{"formula": "RuTb7I12", "sg": "R-3, rhombohedral", "xc": "HSE", "remark": "4f moments left out", "size of the largest magnetic moment inside any ruthenium atomic sphere [μB]": 0.10}
{"formula": "Ni2Tl2TeO6", "sg": "C2/m, monoclinic", "xc": "HSE", "size of the largest magnetic moment inside any nickel atomic sphere [μB]": 1.71}
{"formula": "AgCrO4", "sg": "P21/c", "xc": "HSE", "size of the largest magnetic moment inside any silver atomic sphere [μB]": 0.50}
{"formula": "K2NaO8", "sg": "P-1, triclinic", "xc": "HSE", "size of the largest magnetic moment inside any oxygen atomic sphere [μB]": 0.48}
{"formula": "CoS2O8", "sg": "P1, triclinic", "xc": "HSE", "size of the largest magnetic moment inside any cobalt atomic sphere [μB]": 3.11, "size of the largest magnetic moment inside any oxygen atomic sphere [μB]": 0.48}
{"formula": "NbNaCsCl6", "sg": "P-31c, trigonal", "xc": "HSE", "size of the largest magnetic moment inside any niobium atomic sphere [μB]": 0.64}
{"formula": "CsIn2WF8", "sg": "P-1", "xc": "HSE", "size of the largest magnetic moment inside any tungsten atomic sphere [μB]": 0.89}
{"formula": "IrMnCeO6", "sg": "P-31c, trigonal", "xc": "HSE", "size of the largest magnetic moment inside any manganese atomic sphere [μB]": 4.08, "size of the largest magnetic moment inside any iridium atomic sphere [μB]": 1.03, "size of the largest magnetic moment inside any oxygen atomic sphere [μB]": 0.18}
{"formula": "Fe8Sr7BaO24", "sg": "Pm-3m, cubic", "xc": "HSE", "size of the largest magnetic moment inside any iron atomic sphere [μB]": 3.54}
{"formula": "Y3Fe5O12", "sg": "Ia-3d", "xc": "HSE", "size of the largest magnetic moment inside any iron atomic sphere [μB]": 4.03, "measured": "ordered moment = 3.75 μB (garnet, for Fe, octahedral (a) site, polarized neutron diffraction)"}
{"formula": "CoNi4MgO8", "sg": "P-1, triclinic", "xc": "HSE", "size of the largest magnetic moment inside any nickel atomic sphere [μB]": 1.72, "size of the largest magnetic moment inside any cobalt atomic sphere [μB]": 1.05}
{"formula": "VMgF6", "sg": "P-1, triclinic", "xc": "HSE", "size of the largest magnetic moment inside any vanadium atomic sphere [μB]": 0.78}
{"formula": "Tl3PbNi2F9", "sg": "P-3m1", "xc": "HSE", "size of the largest magnetic moment inside any nickel atomic sphere [μB]": 1.75}
{"formula": "CuAgF4", "sg": "P2_1/c, monoclinic", "xc": "HSE", "size of the largest magnetic moment inside any copper atomic sphere [μB]": 0.81, "size of the largest magnetic moment inside any silver atomic sphere [μB]": 0.61, "size of the largest magnetic moment inside any fluorine atomic sphere [μB]": 0.12}
{"formula": "LiPtF6", "sg": "P-31c", "xc": "HSE", "size of the largest magnetic moment inside any platinum atomic sphere [μB]": 0.44}
{"formula": "FeVP2O8F2", "sg": "P-1, triclinic", "xc": "HSE", "size of the largest magnetic moment inside any iron atomic sphere [μB]": 4.09}
{"formula": "PtAgBa2O6", "sg": "I4/m, tetragonal", "xc": "HSE", "size of the largest magnetic moment inside any platinum atomic sphere [μB]": 0.71, "size of the largest magnetic moment inside any silver atomic sphere [μB]": 0.46, "size of the largest magnetic moment inside any oxygen atomic sphere [μB]": 0.26}
{"formula": "Cr9Ga3BaO19", "sg": "P6_3mc, hexagonal", "xc": "HSE", "size of the largest magnetic moment inside any chromium atomic sphere [μB]": 2.44}
{"formula": "V2LiO4", "sg": "R-3m, rhombohedral", "xc": "HSE", "size of the largest magnetic moment inside any vanadium atomic sphere [μB]": 1.36}
{"formula": "TiK3Cl6", "sg": "P2_1/c, monoclinic", "xc": "HSE", "size of the largest magnetic moment inside any titanium atomic sphere [μB]": 0.83}
{"formula": "MnFr3F6", "sg": "I4/mmm, tetragonal", "xc": "HSE", "size of the largest magnetic moment inside any manganese atomic sphere [μB]": 3.31}
{"formula": "BaCaCrF7", "sg": "P2/c", "xc": "HSE", "size of the largest magnetic moment inside any chromium atomic sphere [μB]": 2.38}
{"formula": "Li5Mn3O8", "sg": "P1", "xc": "HSE", "size of the largest magnetic moment inside any manganese atomic sphere [μB]": 3.31}
{"formula": "Cu(C2SO4F3)2·4H2O", "sg": "P-1, triclinic", "xc": "HSE", "size of the largest magnetic moment inside any copper atomic sphere [μB]": 0.78}
{"formula": "SnCuCoHf", "sg": "F-43m, cubic", "xc": "HSE", "size of the largest magnetic moment inside any cobalt atomic sphere [μB]": 1.62}
{"formula": "HgAg2CsF8", "sg": "P-1, triclinic", "xc": "HSE", "size of the largest magnetic moment inside any silver atomic sphere [μB]": 0.31}
{"formula": "Hf4TiN4", "sg": "I4/m", "xc": "HSE", "size of the largest magnetic moment inside any titanium atomic sphere [μB]": 0.47}
{"formula": "FeFrI3", "sg": "C2/c, monoclinic", "xc": "HSE", "size of the largest magnetic moment inside any iron atomic sphere [μB]": 3.64}
{"formula": "CoMgCaF6", "sg": "P-31c, trigonal", "xc": "HSE", "size of the largest magnetic moment inside any cobalt atomic sphere [μB]": 2.66}
{"formula": "Co15O28", "sg": "P-1", "xc": "HSE", "size of the largest magnetic moment inside any cobalt atomic sphere [μB]": 2.59}
{"formula": "ThCoF6", "sg": "R-3, rhombohedral", "xc": "HSE", "size of the largest magnetic moment inside any cobalt atomic sphere [μB]": 2.66}
{"formula": "CoBiNaCl6", "sg": "P-31c, trigonal", "xc": "HSE", "size of the largest magnetic moment inside any cobalt atomic sphere [μB]": 2.70}